{"compound": "gaseous SiF2", "method": "ωB97M-V//PBE0-D3(BJ)", "ground-state spin multiplicity": 1}
{"compound": "gaseous MnCp(CO)2(OH2)", "method": "ωB97M-V//PBE0-D3(BJ)", "ground-state spin multiplicity": 1}
{"compound": "gaseous W(SiH3O)2Cl2", "method": "ωB97M-V//ωB97X-D3(BJ)", "ground-state spin multiplicity": 3}
{"compound": "gaseous TaHF2", "system": "name: difluorohydridotantalum", "method": "ωB97M-V//ωB97X-D3(BJ)", "remark": "a ground state's spin is unsure", "spin multiplicity of the ground state": 3}
{"compound": "gaseous Rh(MeCp)(C2H4)", "system": "name: (ethylene)(methylcyclopentadienyl)rhodium", "method": "ωB97M-V//ωB97X-D3(BJ)", "spin multiplicity of the ground state": 1}
{"compound": "gaseous BiBr2⁻", "system": "anion of: bismuth dibromide", "method": "ωB97M-V//ωB97X-D3(BJ)", "spin multiplicity of the ground state": 3}
{"compound": "gaseous SbS", "system": "name: antimony monosulfide", "method": "ωB97M-V//ωB97X-D3(BJ)", "spin multiplicity of the ground state": 2}
{"compound": "gaseous Sn(iPr-amd)2", "system": "iPr-amd: N,N'-diisopropylacetamidinato", "method": "ωB97M-V//PBE0-D3(BJ)", "ground-state spin multiplicity": 1}
{"compound": "gaseous TiF(NH2)⁻", "system": "anion of: amidofluorotitanium", "method": "ωB97M-V//ωB97X-D3(BJ)", "spin multiplicity of the ground state": 2}
{"compound": "gaseous TiCl(OMe)2⁺", "system": "cation of: chlorodimethoxotitanium", "method": "ωB97M-V//ωB97X-D3(BJ)", "spin multiplicity of the ground state": 1}
{"compound": "gaseous NiBr⁺", "system": "cation of: nickel monobromide", "method": "ωB97M-V//ωB97X-D3(BJ)", "remark": "a ground state's spin is unsure", "spin multiplicity of the ground state": 3}
{"compound": "gaseous Ir(triaz)3", "system": "triaz: 1,3-diisopropyltriazenido", "method": "ωB97M-V//PBE0-D3(BJ)", "ground-state spin multiplicity": 1}